crystal & symmetry & functional & result \\
\hline
hexagonal B1 Er1 Ni4 & No. 191 & DFT-r2SCAN & absorption cross section per particle volume (C$_{abs}$/V) for a small sphere immersed in water, 400 to 700 nm 16 μm²/μm³; absorption cross section per particle volume (C$_{abs}$/V) for a small sphere immersed in water, 700 to 1350 nm 4.5 μm²/μm³ \\
SrHfTaIr2 & I-4m2 & DFT-r2SCAN & unscreened intraband plasma energy 3.10 eV; lowest plasmon frequency 13.76 eV; fraction of incident sunlight absorbed by an opaque specimen 51 %; luminous transmittance T$_{lum}$ for a 10 nm thin film 35 %; hyperbolic bandwidth 0.00 eV; mean interband ε″ (800–2500 nm) 28 \\